{"formula": "ordered CdSe0.25S0.75", "sg": "P-4m2", "xc": "r2SCAN+rVV10", "rigidity modulus [GPa]": 16, "E-modulus [GPa]": 43}
{"formula": "Cu2Si3B2S10", "sg": "C222", "xc": "r2SCAN meta-GGA", "rigidity modulus [GPa]": 45, "E-modulus [GPa]": 109}
{"formula": "magnesium arsenide (Mg3As2)", "sg": "Fdd2", "xc": "r2SCAN+rVV10", "rigidity modulus [GPa]": 32, "E-modulus [GPa]": 80}
{"formula": "ordered CsSn0.5Ge0.5", "sg": "P-42c", "xc": "r2SCAN meta-GGA", "rigidity modulus [GPa]": 5, "E-modulus [GPa]": 13}
{"formula": "Bi4Rb3O12", "sg": "Im-3m", "xc": "r2SCAN meta-GGA", "rigidity modulus [GPa]": 66, "E-modulus [GPa]": 160}
{"formula": "BiSn2Ga", "sg": "I-42d", "xc": "r2SCAN+rVV10", "rigidity modulus [GPa]": 21, "E-modulus [GPa]": 55}
{"formula": "O3-RhNaO2", "xc": "r2SCAN meta-GGA", "rigidity modulus [GPa]": 76, "E-modulus [GPa]": 192}
{"formula": "Co4MnTa", "sg": "P3m1", "xc": "r2SCAN meta-GGA", "rigidity modulus [GPa]": 71, "E-modulus [GPa]": 190}
{"formula": "rhodium phosphate (RhPO4)", "sg": "Cmcm", "xc": "r2SCAN meta-GGA", "rigidity modulus [GPa]": 82, "E-modulus [GPa]": 206}
{"formula": "PdHfGe", "sg": "F-43m", "xc": "r2SCAN meta-GGA", "rigidity modulus [GPa]": 60, "E-modulus [GPa]": 159}
{"formula": "Bi3LiS5", "sg": "C2/m", "xc": "r2SCAN+rVV10", "rigidity modulus [GPa]": 23, "E-modulus [GPa]": 60}
{"formula": "tungsten phosphide (WP)", "sg": "P63/mmc", "xc": "r2SCAN meta-GGA", "rigidity modulus [GPa]": 165, "E-modulus [GPa]": 406}
{"formula": "SnCa4O5", "sg": "I4/m", "xc": "r2SCAN+rVV10", "rigidity modulus [GPa]": 65, "E-modulus [GPa]": 165}
{"formula": "BaCaTaN3", "sg": "Cc", "xc": "r2SCAN meta-GGA", "rigidity modulus [GPa]": 31, "E-modulus [GPa]": 83}
{"formula": "BaGe2P2", "sg": "P42mc", "xc": "r2SCAN+rVV10", "rigidity modulus [GPa]": 36, "E-modulus [GPa]": 89}
{"formula": "NaTaS2", "sg": "P-6m2", "xc": "r2SCAN meta-GGA", "rigidity modulus [GPa]": 51, "E-modulus [GPa]": 129}
{"formula": "GaI", "sg": "Cmcm", "xc": "r2SCAN+rVV10", "rigidity modulus [GPa]": 11, "E-modulus [GPa]": 28}
{"formula": "GaZn2PS2", "sg": "Cmc21", "xc": "r2SCAN meta-GGA", "rigidity modulus [GPa]": 41, "E-modulus [GPa]": 104}
{"formula": "Sc3SnB", "sg": "Pm-3m", "xc": "GGA-PBEsol", "rigidity modulus [GPa]": 73, "E-modulus [GPa]": 172}
{"formula": "AlGaZnGeAs4", "sg": "I-4", "xc": "r2SCAN meta-GGA", "rigidity modulus [GPa]": 45, "E-modulus [GPa]": 112}
{"formula": "In2CdGeN4", "sg": "Cmc21", "xc": "r2SCAN meta-GGA", "rigidity modulus [GPa]": 62, "E-modulus [GPa]": 162}
{"formula": "Be4Co3B2", "sg": "P-62m", "xc": "r2SCAN meta-GGA", "rigidity modulus [GPa]": 140, "E-modulus [GPa]": 349}
{"formula": "Si2As2O7", "sg": "C2", "xc": "r2SCAN meta-GGA", "rigidity modulus [GPa]": 10, "E-modulus [GPa]": 25}
{"formula": "Ta3HfCu3O11", "sg": "C2/c", "xc": "r2SCAN+U", "rigidity modulus [GPa]": 47, "E-modulus [GPa]": 129}
{"formula": "Pt3CdO7", "sg": "R-3", "xc": "r2SCAN meta-GGA", "rigidity modulus [GPa]": 25, "E-modulus [GPa]": 68}
{"formula": "SnNaTe2", "sg": "R-3m", "xc": "r2SCAN+rVV10", "rigidity modulus [GPa]": 19, "E-modulus [GPa]": 47}
{"formula": "CdRhSr2", "sg": "Fm-3m", "xc": "r2SCAN meta-GGA", "rigidity modulus [GPa]": 14, "E-modulus [GPa]": 39}
{"formula": "Rb2Fr2Se", "sg": "R-3m", "xc": "GGA-PBEsol", "rigidity modulus [GPa]": 2, "E-modulus [GPa]": 5}
{"formula": "V4TiLa4O15", "sg": "C2/c", "xc": "r2SCAN meta-GGA", "rigidity modulus [GPa]": 84, "E-modulus [GPa]": 218}
{"formula": "Cs2CuVTe3S", "sg": "Pca21", "xc": "r2SCAN meta-GGA", "rigidity modulus [GPa]": 7, "E-modulus [GPa]": 17}
{"formula": "antifluorite Be2Si", "xc": "GGA-PBEsol", "rigidity modulus [GPa]": 48, "E-modulus [GPa]": 125}
{"formula": "TiTaIrPtSi2", "sg": "Pmm2", "xc": "GGA-PBEsol", "rigidity modulus [GPa]": 80, "E-modulus [GPa]": 212}